monoclinic F6SnTi in P2/c, No. 13 by HSE06 => calculated single-layer band gap 4.69 eV